the sublimation HfI4(s) → HfI4(g), chain structure, space group C2/c, 4 formula units per primitive cell / rev-vdW-DF2 (remark: this method missed its lab check on differences between like compounds; this functional's sublimation energies depend on the pseudopotentials) / sublimation energy excluding zero-point and thermal contributions: 121.8 kJ/mol / enthalpy of sublimation at 298 K: 117.0 kJ/mol
amorphous InGaZnO_x (In/Ga/Zn molar ratio 1/3/2), Zn atom (neighbours O at 1.91, 1.98 and 2.05 Å; H at 1.65 Å; nearest metal Ga at 3.03 Å; 1.65 Å from the defect) at interstitial H (charge -1; as H on metal; nearest metals Zn at 1.7 Å, Zn at 1.7 Å, Zn at 2.4 Å, Zn at 3.1 Å and In at 3.1 Å) / LAK ΔSCF on r2SCAN geometries (remark: not checked against measurements; a learned potential made the glass; usually not the lowest form at this charge; without the cell's charged background, about 0.2 eV higher per unit of positive charge) / ΔEB(Zn 2p) with respect to the pristine-film Zn average: -0.25 eV
isolated neutral Ne–S atom pair, lowest electronic state found, spin-unrestricted / scalar-relativistic r2SCAN / mean-square total spin ⟨S²⟩ at a distance of 0.8 Å: 0.00 / mean-square total spin ⟨S²⟩ at a distance of 0.9 Å: 0.00 / mean-square total spin ⟨S²⟩ at a distance of 1 Å: 0.00 / mean-square total spin ⟨S²⟩ at a distance of 1.1 Å: 0.00 / mean-square total spin ⟨S²⟩ at a distance of 1.2 Å: 0.00 / mean-square total spin ⟨S²⟩ at a distance of 1.3 Å: 0.00
gas-phase reaction Hf(CH3O)(MeCp)2(CH3) + Si(NH2)4 → Hf(MeCp)2(CH3)(NH2) + Si(NH2)3(OCH3), second reactant: a molecular model of an amino group; surface modeled: silicon nitride / PBE0-D3(BJ)//ωB97X-D3(BJ) (remark: not checked against measurements) / enthalpy of the singlet transition state for step 1 of 2 relative to the separated reactants at 298 K: 6.2 kJ/mol
an O vacancy with added H near the interface of amorphous Al2O3 on amorphous InGaZnO4, 2.4 Å into the amorphous InGaZnO4 from interface 1 / HSE06 (remark: one site in one model; a nearby site is lower; a lower state of another sort isn't counted; a lower structure may be missing; the passivant doesn't stay bonded at the defect; includes a wider rearrangement of the stack; not checked against measurements) / EB, positive when bound, relative to interstitial H 4.7 Å deep in amorphous InGaZnO4, EF = E_VBM of amorphous InGaZnO4: 0.26 eV / binding energy of H relative to interstitial H at 4.7 Å into the amorphous InGaZnO4, positive for bound, EF at the a-InGaZnO4 midgap: 0.26 eV / hydrogen binding energy with respect to interstitial H 4.7 Å into amorphous InGaZnO4 (positive = bound), Fermi level at the conduction-band minimum of amorphous InGaZnO4: 0.26 eV
the gas-phase reaction Ru(hfac)2 + H2O → Ru(OH)(hfac) + Hhfac, hfac: hexafluoroacetylacetonato / PBE0-D3(BJ) / modulus of the imaginary harmonic frequency of the transition structure: 895 cm^-1 / transition-state O-H bond length (bond being broken): 1.383 angstrom / transition-state Ru-O bond length (bond being broken): 2.093 angstrom / O-H distance of the forming bond at the TS: 1.099 angstrom / Ru-O distance of the forming bond at the TS: 2.003 angstrom
trisilylamine adsorbed on bare monoclinic HfO2(-111), coverage 0.76 per nm², intact / r2SCAN+rVV10 (remark: at best metastable, as a reacted form is lower in r2SCAN+rVV10) / q_ads (Bader, net): 0.18 e / shift in the local vacuum level above the surface upon adsorption: -0.03 eV
amorphous In-Zn-O with In:Zn = 1:1, O atom (bonded to 3 In and 1 Zn at 1.91 to 2.26 Å), defect-free, quenched sample 4 / HSE06 on r2SCAN geometries (remark: such values missed their lab check; a learned potential made the glass) / ¹⁷O QCC (C_Q): 2.08 MHz
homogeneous gas-phase CuCl + SiCl3 reaction producing a free copper atom plus SiCl4 / ωB97X-D3(BJ) / Si-Cl bond length in the second product (bond formed by the reaction): 2.02 angstrom / Mayer bond order between the newly bonded Si and Cl atoms in the second product: 1.25 / Hirshfeld charge on Si in the second product: 0.34 e
a layer of atomic O on the Si-terminated NiSi2(111) surface, 5.9 O atoms/nm² / BEEF-vdW on rescaled rev-vdW-DF2 geometries (remark: the same calculation in rev-vdW-DF2 missed its lab check on pure metals; the layer reconstructs the surface, and other reconstructions may be lower; metastable, as a structure with a displaced host atom lies lower) / mean adsorption energy per O atom (O taken from gaseous H2O minus H2, negative if exothermic): -0.40 eV
wurtzite GaN (space group P63mc), Mg on Ga's site, charge -1, no free-carrier scattering, averaged over directions / HSE06 (partly with r2SCAN force constants) + T-matrix and Boltzmann transport (remark: the same calculation in r2SCAN missed its lab check on dopants that give free carriers; the defect's scattering is probably a little low) / defect concentration for a 10% reduction in lattice thermal conductivity at 300 K: 2e+19 cm^-3 / defect concentration for a 50% reduction in lattice thermal conductivity at 300 K: 3.4e+20 cm^-3
the gas-phase ion-pair formation e⁻ + RuOCl → RuO⁺ + Cl⁻ + e⁻ / CCSD(T)//ωB97X-D3(BJ) (remark: not checked against measurements; some of this molecule's thresholds have a large triples correction; a ground state's spin is unsure; spin-contaminated) / thermodynamic energy threshold E_thr at 0 K: 8.62 eV